At the SevenNet-0 (machine-learned potential) level, N substituting for S (4-fold site) in Fe2AgS3 (Cmce) (1 in 12) shows a substitution energy of 1.69 eV.

At the r²SCANh level, a neutral missing O atom (v_{O}) (next to 2 Ga) in GaBiO₃ (#14) (40-atom host supercell) shows a computed widest gap near the Fermi level of 2.923 eV and a computed gap between filled and empty levels of 2.923 eV.

At the GGA-PBEsol level, a neutral missing Au atom (v_{Au}) in AuCrF₆ (#148) (32-atom host supercell) shows a net spin moment of the cell of 3 μB and a largest spin moment on one atom of 1.644 μB.

At the LDA level, neutral antisite Te on the Zn sublattice (Te_{Zn}) in ZnCdTe₂ (#156) (36-atom supercell, referenced to the pure elements) (remark: doubtful: it includes the strain energy of another functional's geometry) shows a defect formation energy of 2.07 eV.